DFT results

[rVV10] TeAsCl (P3m1): lowest optical phonon at the zone centre (negative if imaginary) = 95.25 cm⁻¹
[DFT (r2SCAN)] Al9Nb2Ti (Fmmm), at 2.5 GPa: volume = 15 Å³ per atom
[r2SCAN-L] CrPd3 (Pm-3m), on the lattice of CrRh3: density of states within about 0.2 eV of the Fermi level = 1.265 states/eV per atom, mean Fermi velocity = 2.606 10⁵ m/s, spin polarisation near the Fermi level = 48.81 %, largest spin moment on one atom = 2.947 μB
[DFT-PBEsol] GeLi2MgSSe3 (P1): energy of formation = -0.9 eV per atom
[PET-MAD-S 1.6 (machine-learned potential)] ordered In0.5Al0.5P0.5Sb0.5 (R3m), -1.2% biaxial strain in the (0001) plane: energy relative to the unstrained cell = 2.548 meV/atom, mean in-plane stress, positive in tension = -1.281 GPa
[WC] ordered Ag2Te0.5Se2.5 (I4/m) (remark: doubtful: it includes the strain energy of another functional's geometry): energy of formation = -0.1 eV per atom
[PET-OMat-S (machine-learned potential)] AlAsHNa (P63mc) (remark: without LO-TO splitting): top optical phonon = 1618 cm⁻¹
[vdW-DF-cx] Bi2La2LuPSbY (Pm) (remark: doubtful: it includes the strain energy of another functional's geometry): energy of formation = -1.1 eV per atom
[DFT-PBEsol] TiMoCu (P4/nmm), +1.5% biaxial strain in the (100) plane, other dimensions held: density of states within about 0.2 eV of the Fermi level = 0.540 states/eV per atom, Drude plasma energy (mean over directions) = 4.505 eV, resistivity times mean free path, ρλ (mean over directions) = 11.43 10⁻¹⁶ Ω m², energy relative to the unstrained cell = 8.372 meV/atom, mean in-plane stress, positive in tension = 6.016 GPa
[DFT (LDA)] ordered FeAl0.25Ga0.75Ge (I4mm): calculated band gap = 0.0 eV
[hybrid DFT (HSE06)] HfO2 (Pa-3): calculated band gap = 5.5 eV [experimental value: HfO2 (phase not stated): band gap 5.65 eV (indirect)]
[DFT-PBEsol] FeW5 (P4/mmm): volume = 15 Å³ per atom